Computed values

formula, space group, case, theory, remark, result
tetragonal Au1 Cd1 Y1, P4/mmm, -, OFR2, -, density of states within about 0.4 eV of the Fermi energy 0.432 states/eV per atom
monoclinic Ag3 Ba4 Cu3, P2/m, (1+1) SL, r2SCAN, -, calculated density 5.634 g/cm³; mean nearest-neighbor separation 3.038 angstrom; length of lattice vector a 8.079 angstrom; b lattice parameter 4.645 angstrom; lattice parameter c 8.777 angstrom; interaxial angle β in the conventional cell 107.9 deg
hexagonal Ba1 Cu1 Sb1, P63/mmc, -, PET-OMat-S (machine-learned potential), -, c44 26.41 GPa; Voigt-Reuss-Hill Poisson ratio ν_VRH 0.234; polycrystalline P-wave velocity 3.744 km/s; transverse acoustic velocity vT in polycrystalline form 2.206 km/s; θD^el 235.4 K
cubic Co1 Cr6 Rh1, Pm-3, (1+1) SL, MACE-MPA-0 (machine-learned potential), -, mean atomic volume 12.0 Å³/atom
hexagonal ordered Cs0.5K0.5BaSb, P-6m2, (2+2) SL, HSE06, -, formation energy per atom -0.91 eV per atom
SiP, -, "sheet, two layers, turned 180°, P over a hollow", LDA, -, electron affinity χ 4.79 eV
orthorhombic ordered HfTa0.5Nb0.5Si, Pma2, (2+2) SL, PET-MAD-S 1.6 (machine-learned potential), -, formation energy per atom -0.71 eV per atom
orthorhombic Mo1 Ni4 V1, Pmmm, (1+1) SL, mBEEF, -, density of states within about 0.4 eV of the Fermi energy 0.747 states/eV per atom
ZrNbVMn, Pmma, 2 + 2 superlattice, r2SCAN, -, density of states within about 0.4 eV of the Fermi energy 0.915 states/eV per atom
scandium(III) selenide (Sc2Se3), -, ultrathin sheet, PET-MAD-S 1.6+D3(BJ) (machine-learned potential), -, formation energy per atom -1.86 eV per atom
orthorhombic Pt1 Sn1 Zr2, Amm2, (3+3) SL, HSE06, doubtful: it includes the strain energy of another functional's geometry, formation energy per atom -0.86 eV per atom
trigonal Au2 In2 Sb1, P-3m1, -, PET-MAD-S 1.6 (machine-learned potential), -, Hill shear modulus 10.99 GPa; Hill-averaged Young's modulus 31.26 GPa; c11 82.41 GPa; c12 64.05 GPa; c13 58.12 GPa; c33 81.76 GPa